Calculated properties

[PET-MAD-S 1.6 (machine-learned potential)] AsCa₂Cl [P3m1]: lowest q = 0 optical phonon frequency ν_opt (minus sign if imaginary) = 90.39 cm-1
[RPBE] Hg2STe [R3m]: lowest q = 0 optical phonon frequency ν_opt (minus sign if imaginary) = 22.03 cm-1
[DFT-PBE] TaRuO4 [Cmmm] (remark: doubtful): lowest q = 0 optical phonon frequency ν_opt (minus sign if imaginary) = 43.76 cm-1
[DFT-PBEsol] NiAs-type niobium monosulfide, +3% biaxial strain parallel to (0001), zero out-of-plane strain: lowest q = 0 optical phonon frequency ν_opt (minus sign if imaginary) = 141.8 cm-1
[MACE-MPA-0+D3(BJ) (machine-learned potential)] LiBaF3 [Pm-3m]: lowest q = 0 optical phonon frequency ν_opt (minus sign if imaginary) = 131.7 cm-1
[PET-OMat-S (machine-learned potential)] Ni2ZnGe [Fm-3m], at 6 GPa: lowest q = 0 optical phonon frequency ν_opt (minus sign if imaginary) = 159.4 cm-1
[DFT-PBE] S₂Se₂SnTi, 2D slab: lowest q = 0 optical phonon frequency ν_opt (minus sign if imaginary) = 19.83 cm-1
[DFT (LDA)] Bi₂Se₂SnTe₂ [R3m]: lowest q = 0 optical phonon frequency ν_opt (minus sign if imaginary) = 38.21 cm-1
[DFT-PBEsol] Cu₃InO₂ [R-3m], +3.6% biaxial strain parallel to (0001), zero out-of-plane strain: lowest q = 0 optical phonon frequency ν_opt (minus sign if imaginary) = 33.90 cm-1
[PET-OMat-S (machine-learned potential)] CrTiNbN3 [P3m1]: lowest q = 0 optical phonon frequency ν_opt (minus sign if imaginary) = 115.3 cm-1
[PET-OMat-S (machine-learned potential)] Zn2Ge [Fm-3m]: lowest q = 0 optical phonon frequency ν_opt (minus sign if imaginary) = 110.2 cm-1
[PET-MAD-S 1.6 (machine-learned potential)] Li₂MgO₄Zr [I-4m2], +0.8% strain applied along the [001] axis: lowest q = 0 optical phonon frequency ν_opt (minus sign if imaginary) = -106.6 cm-1
[PET-OMat-S (machine-learned potential)] Mg5S4Te [I-4m2]: lowest q = 0 optical phonon frequency ν_opt (minus sign if imaginary) = 49.77 cm-1
[GFN1-xTB (tight binding)] Ge₂SiSn [P3m1], +3% biaxial strain parallel to (0001), zero out-of-plane strain: lowest q = 0 optical phonon frequency ν_opt (minus sign if imaginary) = 48.97 cm-1
[DFT-PBEsol] t-hafnia, +1.5% biaxial strain parallel to (001), zero out-of-plane strain: lowest q = 0 optical phonon frequency ν_opt (minus sign if imaginary) = 22.70 cm-1, mean high-frequency relative permittivity = 5.136; vs measured: unstrained HfO2 (phase not stated): electronic permittivity 4 (from refractive index squared)
[SevenNet-l3i5 (machine-learned potential)] GeSi₂Sn₃ [P3m1]: lowest q = 0 optical phonon frequency ν_opt (minus sign if imaginary) = 44.47 cm-1
[DFT-PBE] SeTeZn₂ [P-4m2], (100) plane strained biaxially by +0.5%: lowest q = 0 optical phonon frequency ν_opt (minus sign if imaginary) = 59.69 cm-1
[PET-MAD-S 1.6+D3(BJ) (machine-learned potential)] β-gallium(II) selenide [P6₃/mmc], (0001) plane strained biaxially by +1.6%: lowest q = 0 optical phonon frequency ν_opt (minus sign if imaginary) = 18.99 cm-1
[PW91] CuAu-ordered AsGa₂Sb: lowest q = 0 optical phonon frequency ν_opt (minus sign if imaginary) = 62.90 cm-1
[MACE-MPA-0 (machine-learned potential)] sodium antimonide (Na₃Sb) [Fm-3m], constrained to the Na₃As lattice: lowest q = 0 optical phonon frequency ν_opt (minus sign if imaginary) = 120.1 cm-1
[DFT-PBEsol] KLuF4 [R-3m]: lowest q = 0 optical phonon frequency ν_opt (minus sign if imaginary) = 83.73 cm-1, mean high-frequency relative permittivity = 2.221, directionally averaged long-wavelength refractive index = 1.490, optical birefringence (extraordinary minus ordinary) = 0.003
[DFT-PBE] CuAu-ordered GaInP₂, (001) plane strained biaxially by +3%: lowest q = 0 optical phonon frequency ν_opt (minus sign if imaginary) = 82.25 cm-1
[DFT (LDA)] Ga₂SSe [P-6m2]: lowest q = 0 optical phonon frequency ν_opt (minus sign if imaginary) = 23.25 cm-1
[PET-OMat-S (machine-learned potential)] HgMg2S2Se [P3m1]: lowest q = 0 optical phonon frequency ν_opt (minus sign if imaginary) = 33.58 cm-1